cubic lead zirconium oxide [Pm$\bar{3}$m, cubic], at 4 GPa by PET-OMat-S (machine-learned potential) → lowest q = 0 optical phonon frequency ν$_{opt}$ (minus sign if imaginary) -128.3 1/cm